Simulation summary

r2SCAN ΔSCF on r2SCAN+rVV10 geometries run on hydroxylated (0001) surface of hexagonal La₂O₃ with 10.0 OH groups per nm², C atom (in C2H6Al; bonded to 3 H and Al; one of 2 alike) of the adsorbed product of the step O-H* + AlMe3 → O-AlMe2* + CH4, coverage 0.83 per nm² (remark: not checked against measurements; one of several forms of this termination; the surface is metastable, as it has a lower form; the product may have lower forms) finished: initial-state contribution to the C 1s core-level shift relative to C bonded to 3 H and Al in gas-phase AlMe3 = -1.19 eV
r2SCAN+rVV10//rev-vdW-DF2 run on the reaction SiH2Cl2* → SiH2Cl* + Cl* on Si-terminated NiSi2(111) precovered with 15.6 Ni per nm², 1.15 nm² cell (remark: not checked against measurements; an adsorbed state may be short-lived; it may split as it lands) finished: reaction energy with each species adsorbed separately = -0.27 eV
HSE06 on r2SCAN geometries run on Co atom dissolved interstitially in amorphous Ta₂O₅, mean over cells' lowest sites (remark: not checked against measurements; a learned potential made the glass; charge or spin leaves the guest in some cells; an electronic state is unsure) finished: (0/+1) CTL above the VBM = 4.46 eV
r2SCAN-D4//ωB97X-D3(BJ) run on ligand redistribution Al(C₂H₅)(CH₃)Cl(g) + Zn(C₂H₅)₂(g) → Al(C₂H₅)₂Cl(g) + Zn(C₂H₅)(CH₃)(g) (remark: not checked against measurements) finished: ΔH_r(T = 298 K) = -1.8 kJ mol⁻¹
r2SCAN ΔSCF on r2SCAN+rVV10 geometries run on clean MgO(100), F atom (in FN; bonded to N, and to Mg of the surface) of reacted NF3 (split into FN (on Mg and O) and 2 × F (on Mg)), coverage 0.71 per nm² (remark: not checked against measurements; other products may be lower) finished: F 1s BE shift, initial-state part (reference: F bonded to N in gas-phase NF₃) = -2.64 eV
ωB97M-V//ωB97X-D3(BJ) run on gaseous MnEt(CO)5, name: pentacarbonyl(ethyl)manganese (remark: not checked against measurements) finished: EA (adiabatic) = 0.39 eV
r2SCAN ΔSCF on r2SCAN+rVV10 geometries run on (111) face of silicon in which each topmost atom carries one CH₃, Ru atom (in HO2Ru; bonded to H and 2 O, and to C of the surface) of reacted RuO4 (split into HORu (with H from the slab, on C) and 3 × O (on Si)), coverage 0.87 per nm² (remark: not checked against measurements; other products may be lower; less sure, as electrons probably drifted into a level that the hole pulls down; less sure for a transition metal in a compound) finished: Ru 3d5/2 BE shift from Ru with 4 bonded O neighbors in RuO₄ vapor = -10.36 eV, final-state component ΔE_final of the Ru 3d5/2 shift from Ru bonded to 4 O in RuO₄ gas = -2.42 eV
TASK run on Al on Ga's site with added H near the interface of amorphous SiO2 on β-Ga2O3(-201), 2.5 Å into the β-Ga2O3 from interface 1 (remark: one site in one model; one charge is only metastable; its depth differs with its charge; the same calculation in HSE06 missed its lab check) finished: (+2/+1) defect level above E_V of β-Ga₂O₃ = -0.68 eV
HSE06 on r2SCAN geometries run on Ni atom dissolved interstitially in amorphous La₂O₃, charge 0, mean over cells' lowest sites (remark: not checked against measurements; a learned potential made the glass; charge or spin leaves the guest in some cells; the glass settled further in some cells) finished: solution energy referenced to the isolated Ni atom = -2.62 eV
HSE06 run on AlN, pair made of an O-for-N substitution and an O-for-N substitution, charge +1, spin 1/2, about Cs symmetry, nucleus: N with 4 Al at 1.88 to 1.89 Å, 1.88 Å from the atom with the most spin (remark: this charge is never the stable one) finished: ¹⁴N Fermi contact hyperfine constant = 27.2 MHz, nitrogen-14 anisotropic hyperfine parameter (A∥ − a)/2 = 1.89 MHz, ¹⁴N quadrupole coupling constant e²qQ/h = -0.38 MHz, nuclear quadrupole coupling asymmetry η = 0.23, spin density integrated over the atom's Voronoi cell = 0.050 electrons, net s-electron spin within the atom's projector augmented-wave sphere = 0.009 electrons
r2SCAN+rVV10 run on otherwise clean GaAs(110), reaction CH3* + H* → CH4(g) (recombinative desorption) at two bonded surface atoms (In-CH3 and As-H), 1.35 nm² cell finished: Bader charge of the reacting As atom at the transition state = -0.59 e, Bader charge of the reacting In atom at the transition state = 0.92 e, Bader charge of the reacting H atom at the transition state = 0.02 e, Bader charge of the reacting C atom at the transition state = -0.38 e
DD-r2SCAN run on monoclinic HfO₂ (space group P2₁/c), pair made of a N-for-O substitution and an O monovacancy, on the O site with 4 Hf neighbours at a mean 2.20 Å and the O site with 4 Hf neighbours at a mean 2.20 Å, net spin 1 μB at charge 0 and 0 μB at charge -1, in a metastable form at charge 0 finished: (-1/0) CTL above the VBM = 4.50 eV, (-1/0) CTL below the CBM = 2.08 eV